formula, symmetry, case, method, remark, result
"initially bare Al(100), after adsorbing 0.8 H per nm²", -, 1.27 nm² cell, r²SCAN+rVV10, this method missed its lab check on level shifts, Φ 4.41 eV; Φ(modified) − Φ(unmodified) -0.01 eV
amorphous InGaZnO4 (cooled at 3 K/ps), -, "O atom (neighbours Ga at 1.90 Å (which has 4 O), Ga at 2.06 Å (5 O), In at 2.17 Å (5 O), In at 2.27 Å (5 O); 3.26 Å from the defect) at an O vacancy (charge +2; the missing O was bonded to 1 In, 1 Ga and 2 Zn; nearest metals Zn at 2.1 Å, Zn at 2.2 Å, Ga at 2.2 Å, In at 2.3 Å and Ga at 2.9 Å), 1 eV broadening, energy scale calibrated to ZnO's measured peak", r²SCAN with a full core hole, such values missed their lab check; a learned potential made the glass, photon energy at which the O K-edge absorption cross section first reaches 0.25 Mb 532.26 eV; center of mass of the O K-edge XAS spectrum between 528 and 548 eV 538.61 eV; O K-edge XAS peak position (1st of 3 peaks) 533.8 eV; O K-edge absorption peak energy (2nd of 3 peaks) 537.3 eV; O K-edge absorption peak energy (3rd of 3 peaks) 545.2 eV
CH3CCH* on Ru(10-11), -, -, rev-vdW-DF2, -, "d_min(C–Ru), adsorbate C to surface Ru 2.06 Å; C–H bond length in the adsorbate 1.10 Å; longest C–C bond in the adsorbed species 1.50 Å"
amorphous InGaZnO_x (In/Ga/Zn molar ratio 1/3/2), -, "Ga atom (with a share of the trapped electrons; neighbours O at 1.80, 1.86 and 1.96 Å; nearest metal Ga at 2.47 Å; 1.45 Å from the defect) at an O vacancy (charge 0; the missing O was bonded to 3 Ga; nearest metals Ga at 1.4 Å, Ga at 1.7 Å, Ga at 2.1 Å, Ga at 3.5 Å and Ga at 3.5 Å)", LAK on r²SCAN geometries, such values missed their lab check; a learned potential made the glass, ⁷¹Ga QCC (C_Q) 20.8 MHz; electric field gradient asymmetry parameter 0.55
the aqueous reaction HF + GeH2(GeH3)2 → GeHF(GeH3)2 + H2, -, "undissociated molecules at 1 mol/L in pure water, no explicit solvent", ωB97M-V/SMD//B3LYP-D4, checked against only a few measurements; the continuum hydrates HF too weakly, ΔG_rxn at 25 °C -27.2 kJ/mol; ΔE_rxn (electronic) -21.5 kJ/mol
aqueous-phase scission of the silicon–oxygen bond in SiF3-OSi(OH)2F (a molecular model for SiO2) by H3PO4, -, "3 further explicit waters, etchant at 1 mol/L, associative path", LC-ωPBE-D3(BJ)/SMD//B3LYP-D4, this method missed its lab check, "Gibbs free energy of association of the separated reactants into the reactant complex at 25 °C 16.3 kJ/mol; Gibbs free energy change at 25 °C from the separated reactants to transition state 1 (Si-O bond-forming step) 21.9 kJ/mol; G_rel of the 1st intermediate (adduct, T = 25 °C, referenced to separated reactants) -4.4 kJ/mol; ΔG of TS2 vs. separated reactants (Si–O formation, 25 °C) 28.5 kJ/mol; relative Gibbs energy of the adduct INT2 (25 °C, separated reactants as zero) 9.9 kJ/mol; ΔG(INT3, adduct) vs. separated reactants at 25 °C 27.8 kJ/mol"
cubic Sc2O3, Ia-3, interstitial Na, r²SCAN with HSE06 band edges, a lower state may be missing; the carriers may be the host's own, zero-phonon line energy E_ZPL for capture of a hole by the defect with charge 0 4.92 eV; reorganization energy for hole capture by the q = 0 defect 1.08 eV; average phonon energy for hole capture in charge state 0 60 meV; lower limit on the Huang–Rhys factor for hole capture by a center of charge 0 17.9; classical activation energy for non-radiative capture of a hole by the defect with charge 0 3.43 eV; photoluminescence linewidth at 300 K for recombination of a valence-band hole with the defect in charge state 0 0.66 eV
amorphous Ga-Zn-O with Ga:Zn = 2:1, -, "Ga atom (bonded to 4 O; to 5 O without the defect; 2.32 Å from the defect) at an O vacancy holding one H (charge +1; as H on metal; the missing O was bonded to 3 Ga; nearest metals Ga at 1.8 Å, Ga at 2.0 Å, Ga at 2.3 Å, Zn at 3.2 Å and Ga at 3.3 Å)", r²SCAN, "not checked against measurements; a learned potential made the glass; without the cell's charged background, about 0.2 eV higher per unit of positive charge; with the core hole its sign may differ", "Ga 1s BE shift (initial state only) vs. mean Ga BE of the defect-free film 0.49 eV; initial-state contribution to the Ga 1s binding energy shift, referenced to the same atom with no defect present 0.52 eV"
hexagonal germanium oxide, -, point defect Ru_Ge, HSE, -, emission FWHM at 300 K for electron capture in charge state +1 0.74 eV
the gas-phase ion-pair formation e⁻ + Mg(NH2)(OiPr) → Mg(OiPr)⁺ (rearranged) + NH2⁻ + e⁻, -, -, ωB97M-V//ωB97X-D3(BJ), not checked against measurements, thermochemical threshold E_th(0 K) 9.97 eV
gas-phase reaction As(iPr)3 → As(iPr)2 + iPr, -, -, a collision-limit estimate on ωB97M-V//PBE0-D3(BJ), not checked against measurements, upper-limit estimate of log10(k_∞ / s⁻¹) at T = 200 °C -5.9; upper-limit estimate of log10(k_∞ / s⁻¹) at T = 300 °C -1.3; upper-limit estimate of log10(k_∞ / s⁻¹) at T = 400 °C 1.9
amorphous Al2SiO5, -, "reaction Si-O + HF → Si-F + H-O of one molecule with one Si-O bond, at one 1.63 Å bond picked as typical, with the attacked Si bonded to 4 O, and the leaving O to 2 Si at an angle of 170° to the bond", PBE0-D3(BJ) on r²SCAN+rVV10 geometries, a learned potential made the glass, computed E_LUMO − E_HOMO at Γ for the starting cell without the molecule 6.47 eV; computed E_g(Γ) of the cell in the reactant complex 6.45 eV; computed product-state energy gap of the cell at the Gamma point 6.45 eV
"In-Ta co-doped m-ZrO2 (P21/c), 12.5 cat% In and 12.5 cat% Ta", -, "stress-free, one quasi-random Zr24In4Ta4O64 cell", GGA-PBEsol, not checked against measurements, mean electronic dielectric constant 5.35
bare Mo(110), -, "reaction Si(OH)(OtBu)3 → Si(OH)(OtBu)2* + OtBu* (Si(OH)(OtBu)3 = tris(tert-butoxy)(hydroxy)silane), 1.12 nm² cell", rev-vdW-DF2//r²SCAN+rVV10, r2SCAN+rVV10 missed its lab check on barriers; crowded by its periodic images; the adsorbed molecule has a nearly broken bond, activation energy from the adsorbed state 0.19 eV
cobalt-doped tetragonal Hf0.5Zr0.5O2 (space group P42/nmc) with Co on 6.25% of its cation sites and compensating vacancies on 3.12% of its O sites, -, "stress-free, one quasi-random Hf15Zr15Co2O62 cell", DFT-LDA, "the same calculation in r2SCAN+rVV10 missed its lab check; the gap is narrow, which makes responses unsure", "average clamped static dielectric constant 36.9; lowest eigenvalue of the clamped static dielectric tensor 21.7; intermediate principal low-frequency dielectric constant at constant strain, ionic plus electronic 39.2; maximum principal static dielectric constant, strain-clamped 49.6"
gaseous B(PH3), -, name: (phosphine)boron, r²SCAN-D4//ωB97X-D3(BJ), not checked against measurements, anion VDE 1.09 eV
initially bare rutile TiO2(110) surface at HBr coverage of 2.6 nm⁻², -, "reaction HBr(g) → HBr(surface, split or whole), 1.15 nm² cell", rev-vdW-DF2//r²SCAN+rVV10, not checked against measurements; sensitive to the slab's thickness, mean differential reaction energy over the range from zero to this coverage -1.23 eV; average reaction energy from 1.7 per nm² to this coverage -1.02 eV
amorphous Ga-Zn-O with Ga:Zn = 1:1, -, "Zn atom (with a share of the trapped electrons; neighbours O at 1.98, 2.00 and 2.00 Å; nearest metal Ga at 2.33 Å; 4.2 Å from the defect) at interstitial H (charge -1; as a hydroxyl; nearest metals Zn at 2.3 Å, Ga at 2.3 Å, Ga at 2.5 Å, Ga at 3.2 Å and Zn at 3.3 Å)", LAK on r²SCAN geometries, "such values missed their lab check; a learned potential made the glass; it may ionize in a larger cell; metals trap two of the electrons, and in HSE06 such forms are almost never as stable as charge +1; includes a lasting rearrangement of the glass", ⁶⁷Zn quadrupole coupling C_Q (eQV_zz/h) -14.1 MHz; electric field gradient asymmetry parameter 0.74
H/Si(110) (H-capped everywhere but the reacting site), -, "band of the Ge-H stretch of GeH3 bonded to Si (one mode per cell) at the reacting site after the step GeH4(g) → GeH3* + H* (at two bonded surface atoms (bare Si and bare Si)), 1.3 nm² cell", GGA-PBEsol, "not checked against measurements; the product may have lower forms; rough, from few k-points", per-cell infrared absorption intensity summed over x and y in the surface plane 250 km/mol
reaction Y(OH)3(g) + e⁻ → Y(OH)2⁺(g) + OH(g) + 2e⁻, -, -, ωB97M-V//ωB97X-D3(BJ), not checked against measurements, thermochemical threshold E_th(0 K) 10.93 eV
"Cu native-oxide surrogate, Cu2O(100) with 5.6 bridging OH per square nanometer", -, "inhibitor layer of aniline (bound by aniline + OH* → C6H6N* + H2O), 1.43 nm² cell", optB88-vdW//r²SCAN+rVV10, r2SCAN+rVV10 missed its lab check on layers' densities and losses, "full-layer coverage, until sites run out or further molecules gain over 0.5 eV less than the first 4.9 molecules per nm²"
aqueous reaction HOOCCOOH + In(OH)2(OGa(OH)2(H2O))(H2O) → Ga(OH)2(OC(O)(C(O)(OH)))(H2O) + In(OH)3(H2O), -, "undissociated molecules at 1 mol/L in pure water, no explicit solvent", PBE0-D3(BJ)/SMD//B3LYP-D4, checked against only a few measurements, ΔG_rxn at 25 °C 10.0 kJ/mol
Σ11 (441)/(-2-25)[1-10] asymmetric tilt grain boundary in rock-salt MgO, -, -, GGA-PBEsol, "from thin grains and few k-points, so it can be tenths of an eV off; the two grains' band edges are offset, which narrows the gap", highest filled level measured from the bulk valence band maximum 0.36 eV; lowest unoccupied level relative to the bulk conduction band minimum -1.09 eV
zircon-type hafnium orthosilicate, -, point defect Sn_Si, HSE, this charge state isn't settled, "nearest-neighbor Sn-O distance (charge state +2) 1.86 Å; Sn displacement from the ideal lattice site, charge state +2 1.13 Å; nearest-neighbor Sn-O distance (charge state 0) 1.87 Å; Sn displacement from the ideal lattice site, charge state 0 0.00 Å; nearest-neighbor Sn-O distance (charge state -2) 2.05 Å; Sn displacement from the ideal lattice site, charge state -2 0.63 Å"